With ωB97X-D3(BJ), we obtain for gaseous ZrF4(PMe3)⁺ (doublet, cation of: tetrafluoro(trimethylphosphine)zirconium) a maximum F–Zr–P valence angle of 180 deg.